Simulation summary

r2SCAN with HSE06 band edges gives the V_O defect in double perovskite Ba2ScSbO6 (remark: further charges may be stable) a (+/2+) defect level above the top of the valence band of 2.33 eV, a (+/2+) defect level below the bottom of the conduction band of 3.01 eV, a (0/+) defect level above the top of the valence band of 2.45 eV and a (0/+) defect level below the bottom of the conduction band of 2.90 eV.
r2SCAN+rVV10 with HSE06 band edges predicts that the V_Mg defect in ordered Mg0.5Cd0.5Te0.25Se0.75 (space group C2, No. 5) (remark: further charges may be stable) has a (2-/-) defect level above the top of the valence band of 1.44 eV and a (2-/-) defect level below the bottom of the conduction band of 0.95 eV.
DD-RSH-CAM predicts that the V_As defect in Al2 As3 Ga1 (space group Cc, No. 9) (site 4a at 0.37 0.42 0.12) (remark: further charges may be stable) has a (3-/2-) defect level above the top of the valence band of 2.07 eV and a (3-/2-) defect level below the bottom of the conduction band of 0.09 eV.
r2SCAN with HSE06 band edges gives the N_O defect in O4 Sr1 Y2 (space group Cmcm, No. 63) (site 4a at 0 0 0) a (0/+) defect level above the top of the valence band of 0.96 eV, a (0/+) defect level below the bottom of the conduction band of 3.73 eV, a (-/0) defect level above the top of the valence band of 2.10 eV and a (-/0) defect level below the bottom of the conduction band of 2.60 eV.
DD-RSH-CAM gives the Cu_Ti defect in rhombohedral BaTiO3 (remark: further charges may be stable) a (2-/-) defect level above the top of the valence band of 0.87 eV, a (2-/-) defect level below the bottom of the conduction band of 4.35 eV, a (3-/2-) defect level above the top of the valence band of 4.53 eV and a (3-/2-) defect level below the bottom of the conduction band of 0.69 eV.
DFT-HSE06 predicts that the V_B defect in B2 Ba1 F8 (space group C2/m, No. 12) has a (3-/2-) defect level above the top of the valence band of 5.70 eV and a (3-/2-) defect level below the bottom of the conduction band of 4.92 eV.
DFT-r2SCAN gives Y on Ti's site in anatase TiO2 (space group I41/amd) a (-/0) defect level above the top of the valence band of 0.26 eV.
r2SCAN+rVV10 with HSE06 band edges gives the F_Se defect in Ga1 Se1 (space group P-6m2, No. 187) (site 2g at 0 0 0.35) a (0/+) defect level above the top of the valence band of 0.71 eV, a (0/+) defect level below the bottom of the conduction band of 1.13 eV, a (-/0) defect level above the top of the valence band of 0.81 eV and a (-/0) defect level below the bottom of the conduction band of 1.03 eV.
DFT-HSE06 gives the Si_Al defect in ordered Ga0.75Al0.25P (space group I-42m, No. 121) a (0/+) defect level above the top of the valence band of 2.24 eV and a (0/+) defect level below the bottom of the conduction band of 0.04 eV.
r2SCAN+rVV10 with HSE06 band edges gives the V_S defect in Ba1 S3 Te1 (space group Pnma, No. 62) (site 8d at 0.12 0.51 0.84) (remark: further charges may be stable) a (+/2+) defect level above the top of the valence band of 0.79 eV, a (+/2+) defect level below the bottom of the conduction band of 1.89 eV, a (0/+) defect level above the top of the valence band of 0.85 eV and a (0/+) defect level below the bottom of the conduction band of 1.83 eV.
r2SCAN with HSE06 band edges predicts that the B_Si defect in O7 P2 Si1 (space group P63/m, No. 176) (remark: further charges may be stable) has a (-/0) defect level above the top of the valence band of 2.32 eV and a (-/0) defect level below the bottom of the conduction band of 5.87 eV.
DFT-HSE06 predicts that Al_C-C_i in diamond (C) (remark: Al_C–C_i(+3) has rearranged away from the named sites; Al_C–C_i(+3) may not be converged; Al_C–C_i(+2) has rearranged away from the named sites) has a (2+/3+) defect level above the top of the valence band of 0.64 eV and a (2+/3+) defect level below the bottom of the conduction band of 4.66 eV.
r2SCAN with HSE06 band edges gives the Ga_Ge defect in Ba1 F6 Ge1 (space group R-3m, No. 166) (remark: further charges may be stable) a (-/0) defect level above the top of the valence band of 2.69 eV and a (-/0) defect level below the bottom of the conduction band of 5.87 eV.
DFT-HSE06 gives the Sb_In defect in ordered In0.5Al0.5Sb (space group P-4m2, No. 115) (remark: further charges may be stable) a (+/2+) defect level above the top of the valence band of 0.38 eV, a (+/2+) defect level below the bottom of the conduction band of 0.88 eV, a (0/+) defect level above the top of the valence band of 0.74 eV and a (0/+) defect level below the bottom of the conduction band of 0.52 eV.
r2SCAN with HSE06 band edges gives the S_P defect in O1 P1 Y1 Zn1 (space group R-3m, No. 166) (remark: further charges may be stable) a (-/+) defect level above the top of the valence band of 1.79 eV and a (-/+) defect level below the bottom of the conduction band of 0.25 eV.
DD-RSH-CAM predicts that the Al_Zr defect in O6 Si2 Zr1 (space group C2/c, No. 15) has a (+/2+) defect level above the top of the valence band of 1.15 eV, a (+/2+) defect level below the bottom of the conduction band of 8.03 eV, a (0/+) defect level above the top of the valence band of 1.84 eV, a (0/+) defect level below the bottom of the conduction band of 7.33 eV, a (-/0) defect level above the top of the valence band of 2.80 eV and a (-/0) defect level below the bottom of the conduction band of 6.38 eV.
DFT-HSE06 gives the Ho_Zr defect in 1T-ZrSe2 (space group P-3m1, No. 164) (remark: 4f levels left out) a (-/0) defect level above the top of the valence band of 0.00 eV and a (-/0) defect level below the bottom of the conduction band of 0.96 eV.
r2SCAN+rVV10 with HSE06 band edges predicts that the Ba_i defect in ordered BaSe0.5S0.5 (space group R-3m, No. 166) (remark: further charges may be stable) has a (+/2+) defect level above the top of the valence band of 2.70 eV and a (+/2+) defect level below the bottom of the conduction band of 0.20 eV.
DFT-HSE06 predicts that the O_As defect in monoclinic SiAs (site 4i at 0.33 0 0.33) has a (-/+) defect level above the top of the valence band of 0.41 eV and a (-/+) defect level below the bottom of the conduction band of 1.11 eV.
DFT-r2SCAN predicts that In_Si-In_Si in Si has a (-/0) defect level above the top of the valence band of 0.56 eV.
DFT-HSE06 gives the Mg_Al defect in ordered CuGa0.5Al0.5Te2 (space group I-4, No. 82) a (-/0) defect level above the top of the valence band of 0.04 eV and a (-/0) defect level below the bottom of the conduction band of 1.55 eV.
PBE0 predicts that C_N-Zn_Al in Al1 N1 (remark: C_N–Zn_Al(+4) can rearrange into a lower defect; C_N–Zn_Al(+4) may not be converged; C_N–Zn_Al(+3) has rearranged away from the named sites) has a (3+/4+) defect level above the top of the valence band of 1.23 eV.
DFT-HSE06 predicts that the N_Se defect in Ba2 Ge1 Se2 Te2 (space group P21/m, No. 11) (remark: further charges may be stable) has a (-/0) defect level above the top of the valence band of 0.38 eV and a (-/0) defect level below the bottom of the conduction band of 1.17 eV.
r2SCAN+rVV10 with HSE06 band edges predicts that the Mg_Cu defect in Cd1 Cu2 S2 Sn1 Te2 (space group Fmm2, No. 42) has a (0/+) defect level above the top of the valence band of 0.55 eV and a (0/+) defect level below the bottom of the conduction band of 0.01 eV.